* monoclinic hafnium oxide, niobium incorporated on the hafnium sublattice complexed with an oxygen vacancy, charge -3, spin 1, on the O site with 3 Hf at a mean 2.08 Å, about C1 symmetry, nucleus: Nb with 4 O at 2.10 to 2.24 Å and 1 Hf at 2.78 Å, part of the defect and with the most spin: PBEsol on HSE06 geometries (remark: transition-metal guests' couplings missed their lab check; the ground state is unsure; the orbital term is left out, and may be large) axial ⁹³Nb hyperfine coupling b (A∥ = a + 2b) 22.6 MHz
* monoclinic zirconia, niobium incorporated on the zirconium sublattice complexed with silicon incorporated on the zirconium sublattice, charge -1, spin 1, about C1 symmetry, nucleus: Nb with 7 O at 2.15 to 2.30 Å, part of the defect and with the most spin: PBEsol on HSE06 geometries (remark: transition-metal guests' couplings missed their lab check; the orbital term is left out, and may be large) axial ⁹³Nb hyperfine coupling b (A∥ = a + 2b) 25.1 MHz
* gallium phosphide, niobium incorporated on the gallium sublattice, charge +1, spin 1/2, about D2d symmetry, nucleus: Nb with 4 P at 2.42 Å, part of the defect and with the most spin: r²SCAN on HSE06 geometries (remark: transition-metal guests' couplings missed their lab check; the orbital term is left out, and may be large; in a test radical the isotropic part was over 25% off the all-electron value) axial ⁹³Nb hyperfine coupling b (A∥ = a + 2b) -55.2 MHz